{"compound": "TlKS", "space_group": "Pnma", "method": "SCAN", "formation energy [eV/atom]": -0.87}
{"compound": "K2Ga2As3", "space_group": "P21/c", "method": "r2SCAN+SOC", "electron effective mass [m_e]": 0.19}